First-principles data

- a Si dangling bond (backed by three O) near the interface of SiO2 on the polar faces of 4H-SiC, 4.6 Å into the amorphous SiO2 from interface 1, the Si face, (0001), of 4H-SiC against SiO2, total charge 0, reaction: Si-H + HCl → Si-Cl + H2: DFT-r2SCAN (remark: one path at one site in one model; not checked against measurements) energy barrier from the initial state to the transition state 1.53 eV
- Si-centred dangling bond with O₂Si back-bonds near the interface of SiO₂ grown on Si(110), 1.4 Å into the amorphous SiO2 from interface 1, total charge 0, reaction: Si• + H2 → Si-H + H: DFT-r2SCAN (remark: one path at one site in one model; the released atom ends up bonded, not free; the same calculation in HSE06 missed its lab check) energy barrier from the initial state to the transition state 0.82 eV, E_a,rev 0.78 eV, energy of reaction (final minus initial state) 0.04 eV